[r²SCAN] MoSn2 in P6222, (20-23) surface: workfunction = 4.30 eV
[r2SCAN+rVV10] AlAgSc2 in P4/mmm, (110) face: workfunction = 3.79 eV
[r²SCAN] V5C2 in C2/m, (15-2) face: workfunction = 3.45 eV
[r2SCAN+rVV10] Al2Lu6C in Fm-3m, (110) face: workfunction = 3.54 eV
[r²SCAN] MgSc2Ge2 in P4/mbm, (211) face: workfunction = 3.85 eV
[r2SCAN+rVV10] Sn2AgSe3 in C2/m, (22-1) face: workfunction = 4.62 eV
[r²SCAN] NiTb3Si2 in Pnma, (101) face: workfunction = 2.97 eV
[r²SCAN] Ni2CaSiP in P4/nmm, (100) face, NSP calculation: workfunction = 3.97 eV
[r2SCAN+rVV10] In2Pd3Sr in P6/mmm, (10-10) face: workfunction = 3.18 eV
[LDA] Ca2Pt2Ge in C2/c, (101) surface: workfunction = 3.61 eV
[r²SCAN] Zr3GeO in Cmcm, (130) surface: workfunction = 3.64 eV
[r²SCAN] ZrTaSi in Pnma, (001) surface: workfunction = 3.90 eV
[r²SCAN] AlAuV6 in Pm-3, (312) face: workfunction = 3.92 eV
[RPBE] IrNi3Si8 in Pm-3m, (111) face, NSP calculation: workfunction = 4.63 eV
[r2SCAN+rVV10] Th5Ge3 in P63/mcm, (0001) face: workfunction = 3.01 eV
[r2SCAN+rVV10] Bi3Ca7O2 in Cmmm, (010) face: workfunction = 2.21 eV
[r²SCAN] Hf2Ni7 in C2/m, (001) surface, no spin: workfunction = 4.94 eV
[r²SCAN] Ti8O9 in C2/m, (001) face: workfunction = 3.25 eV
[r²SCAN] Co3Mo2Si in P63/mmc, (11-20) face: workfunction = 4.40 eV
[r²SCAN] Hf3Ge in P42/n, (100) face: workfunction = 3.62 eV
[r²SCAN] AcGe2 in I41/amd, (110) face: workfunction = 3.40 eV
[r²SCAN] L11 PtPd, (02-21) face: workfunction = 5.32 eV
[r2SCAN+rVV10] Cu4Bi5S10 in C2/m, (201) face: workfunction = 5.34 eV
[PBEsol] RuB2 in Pmmn, (100) surface: workfunction = 5.21 eV
[PBEsol] AlTlSc4 in P-6m2, (11-20) face: workfunction = 3.77 eV
[r²SCAN] Zr6N in P-3m1, (11-20) face: workfunction = 3.11 eV
[r²SCAN] Cu3IrLa2 in Fmmm, (111) face: workfunction = 3.25 eV
[r2SCAN+rVV10] NiOsSb4 in C2/m, (110) surface, another cut, no spin: workfunction = 4.78 eV
[PBEsol] Ni6HfSi4 in R-3m, (10-17) face, NSP calculation: workfunction = 4.68 eV
[r²SCAN] Co3Ge2 in R-3m, (02-21) face: workfunction = 4.61 eV
[r2SCAN+rVV10] La5Ge3N in Pnma, (120) face: workfunction = 2.70 eV
[r2SCAN+rVV10] ZnPd4 in R-3m, (01-15) face: workfunction = 5.09 eV